Simulation summary

Within r²SCAN+rVV10, a free-standing (010) slab of monoclinic (P21/c) HfO2 with 6 cation layers (ε_∥ = -3% (biaxial), no surface passivation) (remark: not checked against measurements) is found to have a magnitude of the lateral cation–anion polar displacement at the film's mid-thickness of 0.025 angstrom and an absolute out-of-plane polar displacement of the cations with respect to the anions at mid-film of 0.000 angstrom.